Compound & Space group & Method & Result \\
\hline
cubic La₆Pd₁₃Cd₄ & Im3̄m, No. 229 & DFT-r2SCAN & minimum palladium–cadmium bond distance d_min 2.78 angstrom; minimum lanthanum–palladium bond distance d_min 2.95 angstrom \\
triclinic C₆H₁₂MnN₈O₄ & P1̄, No. 2 & r2SCAN+rVV10 & minimum oxygen–hydrogen bond distance d_min 0.99 angstrom; minimum carbon–hydrogen bond distance d_min 1.08 angstrom; nearest-neighbour spacing d(N–N) 1.16 angstrom; minimum oxygen–nitrogen bond distance d_min 1.31 angstrom; minimum carbon–nitrogen bond distance d_min 1.36 angstrom; minimum manganese–oxygen bond distance d_min 2.14 angstrom \\
tetragonal Cs₂Sc₂Bi₂S & I4/mmm, No. 139 & r2SCAN+rVV10 & minimum scandium–sulfur bond distance d_min 2.49 angstrom; minimum scandium–bismuth bond distance d_min 3.17 angstrom; minimum cesium–sulfur bond distance d_min 3.53 angstrom \\
Tl2AmP2S7 & C2/m & r2SCAN+rVV10 & minimum phosphorus–sulfur bond distance d_min 2.00 angstrom; minimum americium–sulfur bond distance d_min 2.85 angstrom; minimum thallium–sulfur bond distance d_min 3.18 angstrom \\
CsSiTe3 & Cc & r2SCAN+rVV10 & minimum silicon–tellurium bond distance d_min 2.44 angstrom; minimum cesium–tellurium bond distance d_min 3.84 angstrom \\
orthorhombic Ba₂MgIr₄Si₄ & Cmcm, No. 63 & DFT-r2SCAN & minimum iridium–silicon bond distance d_min 2.32 angstrom; minimum magnesium–iridium bond distance d_min 2.82 angstrom; minimum barium–silicon bond distance d_min 3.42 angstrom \\
rhombohedral Tl₄Tb₃YS₈ & R3̄m, No. 166 & r2SCAN+rVV10 & minimum terbium–sulfur bond distance d_min 2.75 angstrom; minimum yttrium–sulfur bond distance d_min 2.75 angstrom; minimum thallium–sulfur bond distance d_min 3.21 angstrom \\
monoclinic Pd₃ZnB & Cc, No. 9 & DFT-r2SCAN & minimum palladium–boron bond distance d_min 2.07 angstrom; minimum palladium–zinc bond distance d_min 2.53 angstrom \\
Y2RuAg & P4/mmm & DFT-r2SCAN & minimum yttrium–silver bond distance d_min 3.03 angstrom; minimum yttrium–ruthenium bond distance d_min 3.03 angstrom \\
CsNp2F7 & Amm2 & r2SCAN+U & minimum neptunium–fluorine bond distance d_min 2.33 angstrom; minimum cesium–fluorine bond distance d_min 3.23 angstrom \\
tetragonal La₅Sn₃O & I4/mcm, No. 140 & DFT-r2SCAN & minimum lanthanum–oxygen bond distance d_min 2.38 angstrom; minimum lanthanum–tin bond distance d_min 3.34 angstrom \\
cubic TaMnRuSn & F4̄3m, No. 216 & DFT-r2SCAN & minimum manganese–tin bond distance d_min 2.70 angstrom; minimum tantalum–manganese bond distance d_min 2.70 angstrom; minimum tantalum–ruthenium bond distance d_min 2.70 angstrom \\
monoclinic ordered Cs₀.₅Li₀.₅ZnCl₃ & C2/c, No. 15 & r2SCAN+rVV10 & minimum zinc–chlorine bond distance d_min 2.21 angstrom; minimum lithium–chlorine bond distance d_min 2.27 angstrom; minimum cesium–chlorine bond distance d_min 3.50 angstrom \\
CsTlMgBr6 & P312 & r2SCAN+rVV10 & minimum magnesium–bromine bond distance d_min 2.67 angstrom; minimum thallium–bromine bond distance d_min 2.76 angstrom; minimum cesium–bromine bond distance d_min 3.57 angstrom \\
KPbCoBr5 & C2/c & r2SCAN+U+rVV10 & minimum cobalt–bromine bond distance d_min 2.41 angstrom; minimum lead–bromine bond distance d_min 2.91 angstrom; minimum potassium–bromine bond distance d_min 3.18 angstrom \\
C7H9NO3 & P212121 & r2SCAN+rVV10 & minimum carbon–hydrogen bond distance d_min 1.08 angstrom; minimum carbon–oxygen bond distance d_min 1.22 angstrom; minimum oxygen–nitrogen bond distance d_min 1.23 angstrom \\